First-principles data

| Crystal | System | Theory | Remark | Principal ⁸⁷Sr hyperfine value (smallest in size) [MHz] | Principal ⁸⁷Sr hyperfine value (middle in size) [MHz] | Principal ⁸⁷Sr hyperfine value (largest in size) [MHz] |
|---|---|---|---|---|---|---|
| antiferrodistortive strontium titanium trioxide | platinum replacing titanium, charge +1, spin 1/2, about C1 symmetry, nucleus: Sr with 12 O at 2.64 to 2.86 Å, 3.38 Å from the atom with the most spin | DFT-HSE06 | some of the distortion may be the host's own; the isotropic part lacks core polarization | -0.44 | -0.53 | -1.61 |